First-principles data

Within LDA, Cu3ZrZn2 (P-3m1, #164) (remark: doubtful: it includes the strain energy of another functional's geometry) is found to have a formation energy referenced to the Pm-3m phases of CuZr and CuZn of -27.36 meV atom⁻¹.